DFT results

crystal; symmetry; system; theory; result
Hf6PtSn; P-3, trigonal; +4.5% biaxial (0001) strain at constant perpendicular cell length; r2SCAN; "average nearest-neighbor distance ⟨d_NN⟩ 2.867 Å; shortest Hf–neighbor distance in the first coordination shell 2.793 Å; longest Hf–neighbour distance in the first coordination sphere 3.650 Å"
Cr2ZrTiN4; C2/m; spins 120° spiral; PBEsol; average nearest-neighbor distance ⟨d_NN⟩ 2.055 Å